Simulation summary

Sr4SnW2O12 (R-3)
functional: r²SCAN
ΔH_f: -2.80 eV/atom

MgTa2O4 (Pnnm), spin-paired calculation
functional: r²SCAN
average volume per atom: 11.1 Å^3/atom

Bi2RuO5 (P1)
functional: r2SCAN+rVV10
remark: the magnetic order is undecided
maximum local moment m_max: 1.04 μ_B
magnetization: 0.05 T

AgBBr4 (I-4)
functional: HSE06
calculated smallest direct band-gap energy E_g,dir: 4.94 eV

Ag5AlS4 (Ama2)
functional: r2SCAN+rVV10
average volume per atom: 19.9 Å^3/atom

AlSiP (P3m1)
functional: HSE06
calculated E_gap: 1.64 eV

InGeSb (P3)
functional: r2SCAN+rVV10
ΔH_f: -0.09 eV/atom

Re2RuZn2P3 (Pm)
functional: r2SCAN+rVV10
ΔH_f: -0.30 eV/atom

W2FeSn (I4/mmm)
functional: r²SCAN
theoretical density: 12.59 g/cm3
decomposition energy (negative if stable): 74 meV/atom
E_coh per atom: 5.89 eV/atom
total density of states (TDOS) at E_F: 0.46 per eV per atom

Hf2MoO7 (P-1)
functional: PET-MAD, harmonic, on a structure that the potential relaxed and DFT didn't
MLIP-predicted lowest ω_opt(Γ) (< 0 if imaginary): 12 cm-1
maximum phonon frequency at Γ from a machine-learned interatomic potential (no NAC): 1022 cm-1
lowest vibrational wavenumber among modes that double the unit cell (machine-learned force field, negative when imaginary): -34 cm-1
largest imaginary phonon frequency from a machine-learning potential (given as negative, 0 if none): -34 cm-1
highest phonon wavenumber calculated with a machine-learning force field: 1022 cm-1

In2Ge3Sb2 (Pm)
functional: r2SCAN+rVV10
theoretical density: 5.56 g/cm3
decomposition energy (negative if stable): 51 meV/atom
E_coh per atom: 3.36 eV/atom
total density of states (TDOS) at E_F: 0.02 per eV per atom

Ti3VMn2C (F-43m)
functional: r²SCAN
ΔH_f: -0.33 eV/atom

Zr9C8Sb2 (P-6m2)
functional: r²SCAN
ΔH_f: -0.91 eV/atom

WAlCN (P63mc), (20-21) surface
functional: r²SCAN
remark: may be polar
specific surface energy: 3.00 J/m²

BaCuFeF6 (P2_12_12_1)
functional: r2SCAN+U
theoretical density: 4.80 g/cm3
decomposition energy (negative if stable): 72 meV/atom

BaSrVWO6 (0001) (R-3)
functional: r²SCAN
remark: may be polar
specific surface energy: 1.09 J/m²

Sr3Fe3N5 (P-1)
functional: r²SCAN
calculated E_gap: 0.89 eV

orthorhombic perovskite TmFeO3
functional: r2SCAN+U
ΔH_f: -2.93 eV/atom

CuTe (P6_3/mmc), spin-paired calculation
functional: r2SCAN+rVV10
theoretical density: 6.21 g/cm3
E_coh per atom: 3.36 eV/atom
total density of states (TDOS) at E_F: 0.461 per eV per atom
experiment: CuTe (Pmmn): cohesive energy = 578 kJ/mol (heats of formation); CuTe (vulcanite, Pmmn): density = 7.1 g/cm³ (calculated from unit cell, X-ray)

Mn2Ag (I4/mmm)
functional: r²SCAN
net magnetization: 0.00 μB/atom

LiYZr2N4 (R-3m)
functional: r2SCAN+rVV10
net magnetization: 0.00 μB/atom

Sr3Y2Sb4 (C2/c), spin-paired calculation
functional: r²SCAN
ΔH_f: -1.30 eV/atom

AlSnO2 (P1)
functional: PET-MAD, harmonic, on a structure that the potential relaxed and DFT didn't
MLIP-predicted lowest ω_opt(Γ) (< 0 if imaginary): 6 cm-1
maximum phonon frequency at Γ from a machine-learned interatomic potential (no NAC): 852 cm-1
lowest vibrational wavenumber among modes that double the unit cell (machine-learned force field, negative when imaginary): 4 cm-1
largest imaginary phonon frequency from a machine-learning potential (given as negative, 0 if none): 0 cm-1
highest phonon wavenumber calculated with a machine-learning force field: 852 cm-1
average vibrational frequency calculated with a machine-learned force field: 377 cm-1

MnRu4 (R-3m)
functional: r²SCAN
ΔH_f: -0.03 eV/atom